ordered In0.5Ga0.5As, PKA on the In sublattice, CuAu-ordered zinc-blende lattice, recoiling atom coordinated by 4 As, 144-atom supercell at 0 K, launched roughly 3° away from [001] (50° from the nearest bonded neighbour), 2.0 Å impact parameter on the As atom 1.7 Å ahead
functional: r2SCAN molecular dynamics
remark: not checked against measurements; from the kinematics of one head-on collision with a free atom
threshold H ion energy for any lasting displacement damage: 522 eV
threshold He ion energy for any lasting displacement damage: 138 eV
threshold B ion energy for any lasting displacement damage: 57.2 eV
threshold F ion energy for any lasting displacement damage: 36.9 eV
threshold Ar ion energy for any lasting displacement damage: 23.5 eV
threshold As ion energy for any lasting displacement damage: 18.8 eV

gallium phosphide in No. 216, PKA on the Ga sublattice, PKA coordinated by 4 P, 144-atom supercell, 0 K, recoil direction [-1 -0.72 0.65], 11° from the direction to a bonded neighbor, impact parameter 0.5 Å with the P atom 2.3 Å ahead
functional: r2SCAN molecular dynamics
remark: not checked against measurements; from the kinematics of one head-on collision with a free atom
threshold H ion energy for any lasting displacement damage: 292 eV
threshold He ion energy for any lasting displacement damage: 79.9 eV
threshold B ion energy for any lasting displacement damage: 35.3 eV
threshold F ion energy for any lasting displacement damage: 24.4 eV
threshold Ar ion energy for any lasting displacement damage: 17.7 eV
threshold As ion energy for any lasting displacement damage: 16.4 eV

WS2, recoiling W atom, 2H polytype, bonded to 6 S, 150-atom cell at 0 K, at r2SCAN+rVV10's lattice, kicked along [0.69 0.31 -1 -0.51], 31° from pointing at a bonded neighbour, on a line that passes 1.2 Å from the S atom 2.1 Å ahead
functional: r2SCAN molecular dynamics
remark: not checked against measurements; from the kinematics of one head-on collision with a free atom
threshold H ion energy for any lasting displacement damage: 756 eV
threshold He ion energy for any lasting displacement damage: 197 eV
threshold B ion energy for any lasting displacement damage: 78.2 eV
threshold F ion energy for any lasting displacement damage: 48.3 eV
threshold Ar ion energy for any lasting displacement damage: 28.0 eV
threshold As ion energy for any lasting displacement damage: 19.9 eV

IGZO, PKA on the O sublattice, layered, Ga/Zn-ordered structure, axes b < a < c, bonded to 2 Ga and 2 Zn, 182-atom cell at 0 K, kicked about 3° off [-100], 58° from pointing at a bonded neighbour, on a line that passes 0.5 Å from the Ga atom 3.9 Å ahead
functional: r2SCAN molecular dynamics
remark: this method missed its lab check in oxides; may be off, as a trajectory didn't conserve energy well; from the kinematics of one head-on collision with a free atom
threshold H ion energy for any lasting displacement damage: 106 eV
threshold He ion energy for any lasting displacement damage: 37.0 eV
threshold B ion energy for any lasting displacement damage: 24.6 eV
threshold F ion energy for any lasting displacement damage: 23.9 eV
threshold Ar ion energy for any lasting displacement damage: 29.0 eV
threshold As ion energy for any lasting displacement damage: 40.9 eV

magnesium oxide in No. 225, PKA on the O sublattice, primary knock-on atom with 6 bonds to magnesium, 0 K simulation cell of 184 atoms, launched roughly 3° off [211] and 33° from head-on toward a bonded neighbor, launch line passing 1.1 Å from the magnesium atom 1.8 Å ahead
functional: r2SCAN molecular dynamics
remark: this method missed its lab check in oxides; from the kinematics of one head-on collision with a free atom
threshold H ion energy for any lasting displacement damage: 184 eV
threshold He ion energy for any lasting displacement damage: 64.0 eV
threshold B ion energy for any lasting displacement damage: 42.6 eV
threshold F ion energy for any lasting displacement damage: 41.3 eV
threshold Ar ion energy for any lasting displacement damage: 50.2 eV
threshold As ion energy for any lasting displacement damage: 70.7 eV

indium phosphide in No. 216, PKA on the In sublattice, PKA bonded to 4 P, 144-atom supercell, 0 K, recoil along [0.34 0.92 -1], 49° from the direction to a bonded neighbor, impact parameter 1.0 Å relative to the In atom 4.0 Å ahead
functional: r2SCAN molecular dynamics
remark: not checked against measurements; from the kinematics of one head-on collision with a free atom
threshold H ion energy for any lasting displacement damage: 397 eV
threshold He ion energy for any lasting displacement damage: 105 eV
threshold B ion energy for any lasting displacement damage: 43.6 eV
threshold F ion energy for any lasting displacement damage: 28.1 eV
threshold Ar ion energy for any lasting displacement damage: 17.9 eV
threshold As ion energy for any lasting displacement damage: 14.3 eV

Sb2Te3, recoiling Te atom, tetradymite structure, bonded to 6 Sb, 140-atom cell at 0 K, at r2SCAN+rVV10's lattice, kicked along [-0.35 1 -0.65 0.03], 36° from pointing at a bonded neighbour, on a line that passes 0.9 Å from the Te atom 4.2 Å ahead
functional: r2SCAN molecular dynamics
remark: not checked against measurements; from the kinematics of one head-on collision with a free atom
threshold H ion energy for any lasting displacement damage: 334 eV
threshold He ion energy for any lasting displacement damage: 88.2 eV
threshold B ion energy for any lasting displacement damage: 36.1 eV
threshold F ion energy for any lasting displacement damage: 23.0 eV
threshold Ar ion energy for any lasting displacement damage: 14.3 eV
threshold As ion energy for any lasting displacement damage: 11.2 eV

aluminum arsenide in No. 216, PKA on the Al sublattice, PKA bonded to 4 As, 144-atom supercell, 0 K, recoil along [-1 1 0.2], 43° from the direction to a bonded neighbor, impact parameter 0.6 Å relative to the Al atom 4.0 Å ahead
functional: r2SCAN molecular dynamics
remark: not checked against measurements; from the kinematics of one head-on collision with a free atom
threshold H ion energy for any lasting displacement damage: 74.9 eV
threshold He ion energy for any lasting displacement damage: 23.1 eV
threshold B ion energy for any lasting displacement damage: 12.7 eV
threshold F ion energy for any lasting displacement damage: 10.7 eV
threshold Ar ion energy for any lasting displacement damage: 10.8 eV
threshold As ion energy for any lasting displacement damage: 13.4 eV